Calculated properties

Formula; Space group; Theory; Shear modulus (Hill average) [GPa]; Young's modulus (Hill average) [GPa]; Elastic constant C11 [GPa]; Elastic constant C12 [GPa]; Elastic constant C13 [GPa]; Elastic constant C33 [GPa]
Y2Cu2S; P-6m2, No. 187; PET-OMat-S (machine-learned potential); 25.28; 68.45; 118.6; 71.12; 49.54; 125.7